Computed values

According to r2SCAN, Ti$_{2}$MnFe$_{3}$Si$_{2}$ (space group R3m, #160) has a ΔH$_{f}$ of -0.46 eV/atom. At the r2SCAN level, CsMn$_{2}$NbWSi$_{8}$O$_{24}$ (space group P2, #3) shows a ΔH$_{f}$ of -2.77 eV/atom. At the r2SCAN level, CsSbSe2 (space group C2/c) shows a crystal density of 4.22 g cm⁻³, a decomposition energy (negative if stable) of 20 meV per atom and an energy of cohesion of 2.90 eV/atom. In experiments on CsSbSe2 (P21/c), the density is 4.92 g/cm³ (direct density measurement). At the r2SCAN level, a (100)-oriented La$_{3}$Ti$_{4}$O$_{12}$ surface (space group Im$\bar{3}$, #204) shows a r2SCAN molecular adsorption energy of H$_{2}$ of -0.11 eV. At the r2SCAN level, Bi$_{2}$HgO$_{2}$S$_{2}$ (space group P$\bar{4}$m2, #115) shows a magnetic moment per atom of 0.00 Bohr magnetons per atom. At the r2SCAN level, Ta$_{2}$ReCo (space group Fm$\bar{3}$m, #225) shows a calculated VBM–CBM gap of 0.00 eV. According to r2SCAN, a (100)-oriented GdScO$_{3}$ surface (space group Pnma, #62) has an E$_{surf}$ of 1.37 J m⁻². According to r2SCAN, SrMg$_{2}$Si$_{2}$ (space group I4/mmm, #139) has a compression modulus of 56 GPa. According to r2SCAN, a (10$\bar{1}$4)-oriented Ti$_{4}$Mo$_{3}$Co surface (space group R$\bar{3}$m, #166) has an E$_{surf}$ of 2.42 J m⁻². At the r2SCAN level, CuZnAl$_{2}$GeAs$_{3}$Se$_{2}$ (space group C222, #21) shows a crystal density of 4.77 g cm⁻³ and an energy of cohesion of 3.51 eV/atom. According to PBEsol, Pd$_{5}$ZnI (space group P4/mmm, #123) has a magnetic moment per atom of 0.00 Bohr magnetons per atom. At the r2SCAN level, TlNb$_{3}$O$_{8}$ (space group Immm, #71) shows a magnetic moment per atom of 0.00 Bohr magnetons per atom.